LiBr(110) (Fm-3m)/CuGaSe2(110) (I-42d) interface by r2SCAN+rVV10 -> interfacial work of separation 0.599 J/m^2, shortest nearest-neighbor distance across the interface 2.54 Å, interface dipole barrier -0.764 eV
Sr2In2O5(100) (Ima2)/Te(10-10) (P3121) heterointerface, lattice match 2 by r2SCAN+rVV10 with HSE06 band edges -> VBM of the film relative to the substrate -1.87 eV, CBM of the film relative to the substrate 0.0181 eV